The reaction TiCl4 → TiCl3* + Cl* at a full inhibitor layer of acetic acid (bound by AcOH → C2H3O2* + ½ H2; 7.6 per nm²) on bare Ru(0001) slab (1.57 nm² cell) was studied in optB88-vdW//r2SCAN+rVV10 (remark: not checked against measurements; the adsorbed precursor is ionized, so this holds only at about one per cell; the inhibitors move aside, over an unknown barrier), where its activation barrier from the adsorbed state equals 2.32 eV.

Within optB88-vdW//r2SCAN+rVV10, the reaction OH* + AcOH → OAc* + H2O (AcOH = acetic acid) on amorphous HfO2 with 6.7 OH/nm² (1.19 nm² cell) (remark: r2SCAN+rVV10 missed its lab check on barriers; one patch of a glass that a learned potential made) is found to have an activation barrier from the adsorbed state of 0.23 eV and a transition-state level, with the zero of energy at the separated reactants of -1.06 eV.

The reaction N-H* + Ru(EtCp)2 → N-Ru(EtCp)* + EtCpH (Ru(EtCp)2 = bis(ethylcyclopentadienyl)ruthenium) on amorphous Si3N4 with 4.3×10¹⁴ cm⁻² NH2 and 4.3×10¹⁴ cm⁻² NH (1.16 nm² cell) was studied in r2SCAN+rVV10 (remark: this method missed its lab check on barriers; a higher saddle may lie on the way; a lower path may exist; crowded by its periodic images; its edge-sharing tetrahedra may be unusually reactive; one patch of a glass that a learned potential made; the slab has a lower form), where its activation barrier from the adsorbed state equals 2.53 eV.

Within rev-vdW-DF2//r2SCAN+rVV10, the reaction C11H19O2* + H2 → Hthd + H* at a full inhibitor layer of 2,2,6,6-tetramethyl-3,5-heptanedione (enol) (bound by Hthd → C11H19O2* + ½ H2; 1.3 per nm²) on bare Cu(111) slab (1.48 nm² cell) (remark: r2SCAN+rVV10 missed its lab check on layers' densities and losses) is found to have an activation barrier from the adsorbed state of 0.33 eV, a transition-state level, with the zero of energy at the separated reactants of 0.37 eV, a reaction energy with the products still adsorbed, referenced to the separated reactants of -0.82 eV, a ΔE, separated reactants → separated products of 0.11 eV and a ΔE_des (gaseous product) of 0.93 eV.

Within ωB97M-V//r2SCAN+rVV10 with a CCSD(T) cluster correction, the reaction H* + H* → H2(g) (recombinative desorption; both atoms leave one Ge atom) with both atoms from the first of two neighbouring top atoms that aren't dimerised (GeH-H and GeH-H) on H-covered Si(001)-2×1, with its top three layers of Ge (2.36 nm² cell) (remark: r2SCAN+rVV10 missed its lab check on barriers) is found to have an activation energy E_a of 1.83 eV and an E_a,rev (from adsorbed products) of 0.56 eV.

The ligand transfer F* + HCl → Cl* + HF, which hands Cl to a top In atom (originally bonded to 6 F) on (01-12) facet of InF3 (1.17 nm² cell) was studied in RPBE//r2SCAN+rVV10 (remark: r2SCAN+rVV10 missed its lab check on barriers), where its activation energy from the adsorbed state equals 0.02 eV, its relative energy of the transition state, with the separated reactants as zero equals 0.14 eV, its reverse activation barrier relative to the adsorbed products equals 0.73 eV and its overall barrier including desorption (largest rise from any state to a later one) equals 0.38 eV.

Within RPBE//r2SCAN+rVV10, the etch step (*Ge)(*Si)SiCl2 + Cl2(g) → (*Si)SiCl3 + *GeCl (Cl2 breaking the Si-Ge back bond; once the site has reacted with 1 Cl2; Ge in place of one of the site's Si neighbours) on silicon (100)-(2×1) with a single chlorine on each dimer atom (1.18 nm² cell) (remark: r2SCAN+rVV10 missed its lab check on barriers; a lower path may exist; includes the strain of a crowded layer) is found to have an activation energy from the adsorbed state of 0.96 eV, a relative energy of the transition state, with the separated reactants as zero of 1.28 eV, an energy barrier for the back reaction of 2.40 eV and an overall activation energy, taken as the largest climb from any state to a later one of 1.28 eV.

The reaction Si-H + HF → Si-F + H2 of one molecule with one Si-H bond in hydrogenated amorphous silicon (a-Si:H) containing 10% hydrogen (H12Si108 supercell) (at one 1.49 Å bond picked for a low transition state, with the attacked Si bonded to H at 1.49, H at 1.49, Si at 2.30 and Si at 2.30 Å, and the leaving H to Si at 1.49 Å, the 2nd of 2 such) was studied in PBE0-D3(BJ) on r2SCAN+rVV10 geometries (remark: barely checked against measurements; a learned potential made the glass; other bonds change too; probably about 0.2 eV too low, to judge by coupled cluster on molecules; the highest of 2 saddles), where its E_a (from the molecule's lowest state next to the bond) equals 1.51 eV.